First-principles data

InGaZnO₄ (amorphous, quench rate = 3 K/ps), hydroxyl's H at interstitial H (charge -1; with two electrons trapped on metals); LAK on r2SCAN geometries (remark: such values missed their lab check, which had only other elements; a learned potential made the glass; some sites may ionize in a larger cell; some sites aren't minima in HSE06; most sites include a lasting rearrangement of the glass; most sites are probably less stable than at charge +1); size of the quadrupole coupling C_Q of ²H (mean over 33 sites): 0.234 MHz; size of the quadrupole coupling C_Q of ²H (lowest of 33 sites): 0.130 MHz; size of the quadrupole coupling C_Q of ²H (highest of 33 sites): 0.312 MHz; scatter (1σ) of the size of the quadrupole coupling C_Q of ²H (over 33 sites): 0.051 MHz; size of the quadrupole coupling C_Q of ²H (mean over the 4 sites where its O is bonded to 1 Ga and 1 Zn): 0.215 MHz; size of the quadrupole coupling C_Q of ²H (mean over the 4 sites where its O is bonded to 2 In and 1 Zn): 0.239 MHz
bond cleavage in HCOOH* yielding CHOH* and O* on the (111) facet of Rh after preadsorption of 1.9 C5H4Et per nm², surface cell area 1.57 nm²; rev-vdW-DF2 (remark: this method missed its lab check on clean surfaces' barriers; any barrier to entering the layer is left out); energy of the transition state relative to the gas-phase reactant: 0.23 eV
interstitial H near the β-Ga₂O₃(010)/a-SiO₂ interface, on the a-SiO₂ side, 0.6 Å from interface 2, bonds: 1 O at charge +1, 1 Ga at charge -1; HISS (remark: one site in one model; the same calculation in HSE06 missed its lab check); transition level above valence band of β-Ga2O3 (+1/-1): 4.68 eV
In-Ga-Zn oxide (amorphous, 5:1:3 metal atomic ratio), O atom (bonded to 2 In and 2 Zn; 3.58 Å from the defect) at an O vacancy holding two H (charge +2; as one H on metal and a hydroxyl; the missing O was bonded to 2 In and 2 Zn; nearest metals In at 1.9 Å, Zn at 2.1 Å, Zn at 2.2 Å, In at 2.6 Å and Zn at 3.7 Å); DFT-r2SCAN (remark: such values missed their lab check; a learned potential made the glass); quadrupole coupling C_Q of ¹⁷O: 2.81 MHz; field-gradient asymmetry η: 0.46
ordered Hf₀.₅Zr₀.₅O₂ [P-1], interstitial chromium, alloy with an ordered atomic arrangement; DFT-HSE06 (remark: a lower state may be missing; this method missed its lab check on levels); zero phonon line (electron capture at charge +3): 3.30 eV; relaxation energy (electron capture at charge +3): 1.55 eV; mean phonon energy (electron capture at charge +3): 57 meV; lower bound on the Huang Rhys factor (electron capture at charge +3): 27.5; classical barrier to nonradiative capture (electron capture at charge +3): 0.49 eV; emission peak if radiative (electron capture at charge +3): 1.74 eV
monoclinic HfO2 [P21/c], La on Hf's site next to interstitial Cu, net spin 1 μB at charge +1 and 0 μB at charge 0; DFT-HSE06; transition level above valence band (+1/0): 2.65 eV; transition level below conduction band (+1/0): 3.07 eV
amorphous In-Ga-Zn oxide (In:Ga:Zn = 2:3:1), O atom (neighbours Zn at 1.96 Å (which has 4 O), In at 2.06 Å (5 O), In at 2.10 Å (5 O); 2.63 Å from the defect) at an O vacancy (charge 0; the missing O was bonded to 2 Ga and 1 Zn; nearest metals Ga at 1.5 Å, Zn at 1.8 Å, In at 2.5 Å, Ga at 3.0 Å and Zn at 3.2 Å), 1 eV broadening, energy scale calibrated to ZnO's measured peak; r2SCAN with half a core hole (remark: such values missed their lab check; a learned potential made the glass); onset of the O K-edge absorption (where the cross-section reaches 0.25 Mb): 530.81 eV; centroid of the O K-edge absorption (over 528 to 548 eV): 538.60 eV; peak energy of the O K-edge absorption (1st of 3 peaks): 533.7 eV; peak energy of the O K-edge absorption (2nd of 3 peaks): 536.9 eV; peak energy of the O K-edge absorption (3rd of 3 peaks): 540.2 eV
α-Al₂O₃ [R-3c], defect pair of zirconium on the aluminum site and calcium on the aluminum site, charge +2, spin 1, about C1 symmetry, nucleus: O with 4 Al at 1.87 to 2.19 Å and 1 O at 2.14 Å, with the most spin, mean of 2 alike; PBEsol on HSE06 geometries; isotropic ¹⁷O hyperfine coupling a: -17.0 MHz; axial ¹⁷O hyperfine coupling b (A∥ = a + 2b): -31.9 MHz; quadrupole coupling eQVzz/h of ¹⁷O: -6.14 MHz; net spin on the atom (in its Voronoi cell): 0.397 electrons
non-crystalline In-Zn oxide of metal composition In:Zn = 1:2, O atom (neighbours Zn at 1.97 Å (which has 4 O), Zn at 2.05 Å (4 O), Zn at 2.07 Å (5 O), In at 2.10 Å (6 O)), non-defective cell, melt-quench realization 5; LAK ΔSCF on r2SCAN geometries (remark: not checked against measurements; a learned potential made the glass); core-level O 1s binding-energy shift (relative to its element's mean in the defect-free film): -0.30 eV
elementary step CHCHCHCHCCH* + * → CHCHCCHCCH* + H* on Ir(100); rev-vdW-DF2; C-H distance in the transition state (breaking bond): 1.39 Å; magnitude of the transition state's imaginary frequency (rigid slab): 516 cm-1; net Bader charge on the adsorbate in the transition state: -0.75 e; zero-point correction to the forward barrier: -0.19 eV
In-Ga-Zn oxide (amorphous, 1:4:1 metal atomic ratio), In atom (bonded to 6 O; 3.58 Å from the defect) at interstitial H (charge -1; as H on metal; nearest metals Ga at 1.8 Å, In at 1.9 Å, Ga at 2.8 Å, Ga at 3.0 Å and Zn at 3.2 Å); DFT-r2SCAN (remark: such values missed their lab check, which had only other elements; a learned potential made the glass; usually not the lowest form at this charge); quadrupole coupling C_Q of ¹¹⁵In: 178 MHz; field-gradient asymmetry η: 0.17
Al [Fm-3m], randomly distributed substitutional Mg on Al sites, mean over directions with stationary atoms, 12.0 defects for every 100 sites of the host lattice; LDA + Kubo-Greenwood on PBEsol geometries; residual resistivity: 4.4 μΩ cm; residual resistivity per defect concentration: 0.37 μΩ cm per % of sites
F-covered α-cristobalite SiO₂(101), 4.9 F per nm², ligand transfer F* + SiBr(CH3)3 → Br* + SiF(CH3)3, which hands Br to a top Si atom (originally bonded to 3 O and 1 F), 1.63 nm² surface cell; transition-state theory on RPBE//r2SCAN+rVV10 (remark: r2SCAN+rVV10 missed its lab check on barriers); log10 of the rate of crossing the barrier in s⁻¹ (from the gas at 1 Torr, per free site, 150 °C): -28.2; log10 of the rate of crossing the barrier in s⁻¹ (from the gas at 1 Torr, per free site, 250 °C): -22.7; log10 of the rate of crossing the barrier in s⁻¹ (from the gas at 1 Torr, per free site, 350 °C): -18.9
amorphous In-Ga-Zn oxide (In:Ga:Zn = 3:1:1), O atom (bonded to 1 In and 2 Ga; 3.94 Å from the defect) at interstitial H (charge +1; as a hydroxyl; nearest metals Zn at 2.2 Å, In at 2.4 Å, In at 2.6 Å, Ga at 2.6 Å and In at 2.9 Å); LAK on r2SCAN geometries (remark: such values missed their lab check; a learned potential made the glass); quadrupole coupling C_Q of ¹⁷O: 5.42 MHz
Br adatom on Br-precovered (7.2 per nm²), Al-terminated Al₃Ta(110), surface cell area 1.4 nm²; RPBE//rev-vdW-DF2 (remark: the same calculation in rev-vdW-DF2 missed its lab check on clean surfaces; the surface itself rearranges; the layer rearranges into a lower form than its reference; the layer has a lower arrangement that the search missed; may include a further rebuilding of the surface); adsorption energy (negative if bound): -2.33 eV
RhF₃* dissociation to RhF₂* and F* on the Al/Rh-terminated RhAl(110) surface at a preadsorbed Cl coverage of 3.0 nm⁻², surface cell area 1.01 nm²; RPBE//rev-vdW-DF2 (remark: this method puts whole depositions too far uphill); reaction energy (each species adsorbed separately): -0.42 eV
Ti-substituted Pca2₁ Hf₀.₂₅Zr₀.₇₅O₂, 6.25% of cation sites, stress-free, Zr₂₃Hf₇Ti₂O₆₄ SQS supercell, one configuration; r2SCAN+rVV10; mean Born effective charge of Ti: 5.27 e; mean Born effective charge of Zr: 5.38 e; mean Born effective charge of Hf: 5.29 e; mean Born effective charge of O: -2.68 e
hydroxyl-terminated bixbyite In₂O₃(111) with 3.4 bridging OH groups per square nanometer, O atom (in HO2; bonded to O, and to 2 In of the surface) of the adsorbed product of the step OH* + H2O2 → OOH* + H2O, adsorption density 0.56 nm⁻²; r2SCAN ΔSCF on r2SCAN+rVV10 geometries (remark: the product may have lower forms; less sure, as electrons probably drifted into a level that the hole pulls down); core-level O 1s binding energy (from the vacuum level of the adsorbate-free surface, calibrated to one measured line): 536.31 eV; core-level O 1s binding-energy shift (relative to the substrate's own line): 2.44 eV; final-state (screening) part of the O 1s shift (relative to the substrate's own line): 0.74 eV
Al(dmap)Cl2 adsorbed on Al/Cu-terminated θ-CuAl2(101), dmap: 1-dimethylamino-2-propoxide; r2SCAN+rVV10//rev-vdW-DF2 (remark: the same calculation in rev-vdW-DF2 missed its lab check on binding energies); harmonic free energy of adsorption at 10 Pa (200 °C): -0.54 eV; harmonic free energy of adsorption at 10 Pa (300 °C): -0.27 eV; harmonic free energy of adsorption at 10 Pa (400 °C): 0.01 eV
rearranged form of hydroxylated hexagonal La2O3(0001), with OH, recoil ejection of OH from the surface, kick along the outward normal to the group OH as a whole, which has 2 O-La bonds to the surface and whose O lies 0.76 Å below the highest atom, 1.20 nm² cell at 0 K, one trajectory after a recoil of 6.239 eV; r2SCAN molecular dynamics; magnetic moment within the OH's atomic spheres (at 6.49 fs): 0.00 μB; magnetic moment within the OH's atomic spheres (at 13.42 fs): 0.00 μB; magnetic moment within the OH's atomic spheres (at 19.66 fs): 0.00 μB; magnetic moment within the OH's atomic spheres (at 27.79 fs): 0.00 μB; magnetic moment within the OH's atomic spheres (at 36.62 fs): 0.00 μB; magnetic moment within the OH's atomic spheres (at 45.62 fs): 0.00 μB
H-passivated Si₀.₅Ge₀.₅(100)-2×1 (one H on every dimer atom) after an uptake of 2.4 HF/nm², recoil ejection of F from the surface, kick along the outward normal to the F atom, which has 1 F-Si bond to the surface and is outermost, 1.22 nm² cell at 0 K, one trajectory after a recoil of 5.374 eV, the departing fragment being the kicked atoms with any ligands that hung on them, less any that have broken away; r2SCAN molecular dynamics (remark: may be off, as the trajectory didn't conserve energy well); rise of the departing fragment (at 7.6 fs): 0.53 Å; rise of the departing fragment (at 16.44 fs): 1.02 Å; rise of the departing fragment (at 32.94 fs): 1.50 Å; rise of the departing fragment (at 112.44 fs): 2.02 Å
(2×1)-reconstructed Si(100) surface with one Si–OH and one Si–H per dimer, all Si–OH on the same side of the row, surface Si atom (bonded to O and 2 Si, and to O of the adsorbate; 1.5 Å below the adsorbate-free surface's top heavy atom) beside reacted SO2 (inserted into a surface Si-Si bond), adsorption density 0.85 nm⁻²; HSE06 ΔSCF on r2SCAN+rVV10 geometries (remark: its lab check passed, but had no case like this; the surface is metastable, as it has a lower form; other products may be lower); core-level Si 2p3/2 binding energy (from the vacuum level of the adsorbate-free surface, calibrated to one measured line): 105.43 eV; core-level Si 2p3/2 binding-energy shift (relative to the substrate's own line): 1.75 eV
monoclinic ZrO₂ [P2₁/c], defect pair of yttrium on the zirconium site and nitrogen on the oxygen site, charge +3, spin 1/2, on the O site with 3 Zr at a mean 2.09 Å, about C1 symmetry, nucleus: N with 2 O at 1.34 to 1.36 Å and 2 Zr at 2.42 to 2.62 Å, part of the defect and with the most spin; PBEsol on HSE06 geometries; isotropic ¹⁴N hyperfine coupling a: 23.2 MHz; axial ¹⁴N hyperfine coupling b (A∥ = a + 2b): 34.8 MHz; quadrupole coupling eQVzz/h of ¹⁴N: 4.83 MHz; net spin on the atom (in its Voronoi cell): 0.574 electrons
In-Ga-Zn oxide (amorphous, 1:1:4 metal atomic ratio), In atom (bonded to 6 O at 2.10 to 2.46 Å), non-defective cell, melt-quench realization 5; DFT-r2SCAN (remark: such values missed their lab check, which had only other elements; a learned potential made the glass); quadrupole coupling C_Q of ¹¹⁵In: 204 MHz; field-gradient asymmetry η: 0.75
Al₃Cu₂ [P-3m1], freestanding 1.14 nm thick membrane with (10-10) surface orientation, made, 10 atomic layers, symmetric Al termination; PBEsol on rescaled r2SCAN geometries (remark: this method missed its lab check on elements' work functions); work function: 4.39 eV
the reaction (CH3)3CNH2* → (CH3)3CNH* + H* on Mo(110) precovered with 2.3 acac per nm², 1.75 nm² cell, acac: acetylacetonate; optB88-vdW//rev-vdW-DF2 (remark: the same calculation in rev-vdW-DF2 missed its lab check on clean surfaces' barriers; the layer has a lower arrangement that the search missed; the barrier may be too high, as the path starts above the reactants' lowest state); activation barrier from the adsorbed reactant: 1.19 eV
H-covered Ru(0001) (θ = 1 ML, fcc sites), C atom (in C8H21HfO4; bonded to 3 H and C; C-C 1.52 Å; one of 3 alike) of reacted Hf(OEt)4 (turned into C8H21HfO4 (with H from the slab, on Ru)), adsorption density 0.63 nm⁻²; r2SCAN ΔSCF on r2SCAN+rVV10 geometries (remark: its lab check passed, but had no case like this; other products may be lower); core-level C 1s binding energy (from the Fermi level, calibrated to one measured line): 284.54 eV
diamond (C), interstitial nitrogen, charge -1, C2v symmetry, atom: the defect's N, with 3 C as neighbours; DFT-r2SCAN; single-atom (Einstein) wavenumber (stiffest axis, with all other atoms held): 1398 cm-1; single-atom (Einstein) wavenumber (middle axis, with all other atoms held): 1198 cm-1; single-atom (Einstein) wavenumber (softest axis, with all other atoms held): 484 cm-1
WC [P-6m2], WC-type phase, under pure shear stress on (0001) along [2-1-10]; DFT-r2SCAN (remark: past the first instability in r2SCAN); distance between the W-C neighbours that the load stretches most (at 17.5% shear strain): 2.406 Å; distance between the W-C neighbours that the load stretches most (at 21% shear strain): 2.455 Å; distance between the W-C neighbours that the load stretches most (at 24.5% shear strain): 2.506 Å; distance between the W-C neighbours that the load stretches most (at 26.2% shear strain): 2.532 Å; distance between the W-C neighbours that the load stretches most (at 28% shear strain): 2.559 Å
InMe3 adsorbed on Cu(100), with half a layer of Cl in fourfold hollows (c(2×2)), coverage 0.99 per nm², intact; rev-vdW-DF2 (remark: not checked against measurements); adsorption energy (negative if bound): -0.45 eV
rutile SnO2 [P42/mnm], Zn on Sn's site next to a vacancy of O, in its lowest form at each charge; DFT-HSE06 (remark: not checked against measurements); lowest principal value of the elastic dipole (positive if it expands the crystal) (charge +2, Fermi level at the valence band top): -7.4 eV; middle principal value of the elastic dipole (positive if it expands the crystal) (charge +2, Fermi level at the valence band top): 10.3 eV; highest principal value of the elastic dipole (positive if it expands the crystal) (charge +2, Fermi level at the valence band top): 11.2 eV
Hf [P6₃/mmc], Pd solute atom at an Hf lattice site near the I2 SF on (0001); DFT-r2SCAN; distance from Pd to its nearest atom (on the site nearest the fault plane): 3.058 Å; distance from Pd to its nearest atom (far from the fault): 3.066 Å; relaxation volume (far from the fault): -9.3 Å³